First-principles data

Within ωB97X-D3(BJ), gaseous SiMe3(OAc)⁻ (doublet, anion of: (acetato)trimethylsilane) (remark: the ion is at best metastable) is found to have a Hirshfeld spin population on the acetato ligand of 0.95.